{"compound": "Si(001)-(2×1):H", "system": "reaction SnCl4(g) + H* → SnCl3* + HCl(g) (exchange with a surface group; the two bonds swap partners) at a surface Ge atom next to Si, cell cross-section 2.36 nm² parallel to the surface", "method": "transition-state theory on HSE06-D3(BJ)//r²SCAN+rVV10", "remark": "not checked against measurements; a lower path may exist", "log k (base 10, s⁻¹) referenced to the adsorbed state, T = 800 °C": 7.4, "log k (base 10, s⁻¹) referenced to the adsorbed state, T = 1000 °C": 8.3}